First-principles data

At the transition-state theory on HSE06-D3(BJ)//r2SCAN+rVV10 level, the reaction O-H* + MoCp2H2 → O-MoH2(C5H5)* + CpH (MoCp2H2 = bis(cyclopentadienyl)dihydridomolybdenum) at a full inhibitor layer of acetylacetone (enol) (bound by Hacac + OH* → C5H7O2* + H2O; 3.6 per nm²), less one molecule per cell, on amorphous Al2O3 with 7.2 OH/nm² (in-plane cell area 1.11 nm², pressure of the gas 10 Pa) (remark: not checked against measurements; an unconfirmed saddle; one patch of a glass that a learned potential made; the separated products may be too high; the slab has a lower form; with estimated vibrations) shows a log10(r_net / s⁻¹) per site at 150 °C, competing reactions neglected of -27.4, a log10(r_net / s⁻¹) per site at 250 °C, competing reactions neglected of -22.3 and a log10(r_net / s⁻¹) per site at 350 °C, competing reactions neglected of -18.7.
At the r2SCAN+rVV10 level, a surface Si atom (bonded to H and 2 Ge, and to O of the adsorbate; 0.3 Å above the adsorbate-free surface's top heavy atom) beside adsorbed atomic O on H-terminated Si0.5Ge0.5(100)-(2×1) (one H per dimer atom) (θ = 0.82 nm⁻²) (remark: one random arrangement of the alloy; a bond of the surface opens) shows a d_Si-H of 1.49 Å, a minimum Si–Ge bond length of 2.37 Å, a largest bonded Si–Ge distance of 2.44 Å and a bond length between surface Si and adsorbate O of 1.64 Å.
According to DFT-r2SCAN, the 11 O atoms (those within 4 Å of the defect) at an O vacancy (charge 0; the missing O was bonded to 1 In, 1 Ga and 1 Zn; nearest metals In at 1.6 Å, Ga at 1.6 Å, Zn at 2.7 Å, Zn at 3.1 Å and Ga at 3.4 Å) in amorphous InGaZnO4 (remark: not checked against measurements; a learned potential made the glass) has an average defect-induced change in the initial-state O 1s binding energy of the same atoms of -0.01 eV.
According to ωB97M-V//ωB97X-D3(BJ), the process (CF3CO)2O(g) + e⁻ → CF3C(O)OC(O)CF2(g) + F⁺(g) + 2e⁻ (parent molecule: trifluoroacetic anhydride) has a thermochemical threshold at 0 K of 22.30 eV.
At the DFT-HSE06 level, substitutional carbon neighboring substitutional gold in Si (charge -1, spin 1, about C3v symmetry, nucleus: Au with 1 C at 2.26 Å and 3 Si at 2.46 to 2.47 Å, part of the defect and with the most spin) (remark: transition-metal guests' couplings missed their lab check; the orbital term is left out, and may be large) shows an isotropic hyperfine parameter a for ¹⁹⁷Au of -38.6 MHz and a gold-197 anisotropic hf parameter b (A∥ = a + 2b) of -7.67 MHz.
At the r2SCAN+rVV10 level, the reaction O-Hf(NEtMe)3* + H2O → O-Hf(NEtMe)2(OH)* + HNEtMe (co-reactant's ligand exchange; following O-H* + Hf(NEtMe)4 → O-Hf(NEtMe)3* + HNEtMe; the grafted Hf is bonded to one O and one OH of the surface) on α-cristobalite SiO2(101) with 4.9 Q3 silanols (single Si-OH) per nm² (1.63 nm² surface cell) (remark: not checked against measurements) shows a ΔE_ads before reaction (negative if bound) of -0.69 eV and a reaction energy with both reactants and products at infinite separation of -0.62 eV.
According to HSE06 ΔSCF on r2SCAN+rVV10 geometries, a surface Ga atom (bonded to 3 O, and to O of the adsorbate; 0.1 Å above the adsorbate-free surface's top heavy atom) beside reacted acetylacetone (enol) (split into C5H7O2 (on Ga) and H (on O)) on clean β-Ga2O3(010) surface (θ = 0.73 nm⁻²) (remark: its lab check passed, but had no case like this; the surface is metastable, as it has a lower form; its calibration, in a metal, may not carry over; other products may be lower) has a Ga 2p3/2 BE (vs. E_vac of the adsorbate-free surface, one-point calibration to experiment) of 1123.95 eV.
At the PBEsol on HSE06 geometries level, a missing nitrogen atom in β-Si3N4 (space group P6_3/m) (charge state +2, total spin 1/2, N site with CN = 3 (avg. N–Si 1.73 Å), point group ≈ Cs) (remark: this charge is never the stable one) shows a total spin population on the N atoms of 0.39 electrons and a total spin population on the Si atoms of 0.61 electrons.
According to PBE0-D3(BJ)//ωB97X-D3(BJ), the gas-phase dissociative ionization e⁻ + SbFCl2 → SbFCl + Cl⁺ + 2 e⁻ (remark: not checked against measurements) has a thermochemical threshold at 0 K of 16.45 eV.
According to B3LYP-D4/C-PCM, the third intermediate in the aqueous cleavage of the Si-O bond of Si(OH)2F-OSi(OH)3 (a cluster model of SiO2) by water (helped by H2SO4) (3 further explicit waters, etchant at 1 mol/L, its parts already together, associative path; at this point: adduct) has a Si–O distance to the leaving group of 1.925 Å.
According to ωB97M-V/SMD//B3LYP-D4 with no outer waters, the reaction [SnF5(OH)]²⁻ + HF ⇌ [SnF6]²⁻ + H2O in aqueous solution (remark: not checked against measurements, and ωB97M-V/SMD's mean absolute error on binding constants is 8.1 log units) has a log K at 25 °C of 7.7 and a ΔrG° at 25 °C of -44.0 kJ/mol.
According to r2SCAN+rVV10 on rev-vdW-DF2 geometries, an ordered monolayer of the phosphonic acid C4H11O3P (R-PO(OH)2 → RPO3H* + H*, R = butyl, H* on a surface anion) on bare wurtzite ZnO(10-10) (2.98 molecules per nm², 1 per cell) (remark: this kind of calculation missed its lab check; such changes were mostly too negative) has a Φ_coated − Φ_uncoated (step in E_vac at zero band bending) of -0.43 eV.
At the HSE06 on r2SCAN geometries level, an O atom (neighbours Ga at 1.86 Å (which has 4 O), Zn at 2.04 Å (4 O), In at 2.13 Å (4 O), In at 2.46 Å (6 O); 2.4 Å from the defect) at an O vacancy holding one H (charge +1; as H on metal; the missing O was bonded to 1 In, 1 Ga and 2 Zn; nearest metals Zn at 2.0 Å, Zn at 2.0 Å, In at 2.2 Å, Ga at 2.5 Å and Zn at 3.4 Å) in amorphous 1:1:2 indium-gallium-zinc oxide (remark: such values missed their lab check; a learned potential made the glass) shows a ¹⁷O QCC (C_Q) of 4.16 MHz and a ηQ of 0.18.
At the ωB97M-V//r2SCAN+rVV10 level, the reaction Zr(acac)2* + F* + Hacac(g) → Zr(acac)3* + HF(g) at a top Zr atom (originally bonded to 6 F) on β-ZrF4(100) (1.54 nm² cell) (remark: not checked against measurements; a state may be metastable; crowded by its periodic images) shows a reaction energy of ligand uptake of 0.13 eV.
At the harmonic transition-state theory on rev-vdW-DF2 level, the bond scission of adsorbed WO2F2 that gives WO2F* and F* on tungsten (110) (remark: this method missed its lab check on barriers) shows a lg(k_fwd/s⁻¹) at 200 °C of 4.7, a lg(k_fwd/s⁻¹) at 300 °C of 6.2, a lg(k_fwd/s⁻¹) at 400 °C of 7.2, a log10 of the backward rate constant in site⁻¹ s⁻¹ at 300 °C and unit coverages of 4.7 and a log10 of the reaction probability per gas-surface collision at 300 °C of 0.0.
At the r2SCAN+rVV10 level, bulk o-Hf0.5Zr0.5O2 (space group Pca2_1) (ordered alloy, stress-free) (remark: not checked against measurements) shows a spontaneous polarization normal to (111) (counted from cubic fluorite) of 31.9 μC/cm².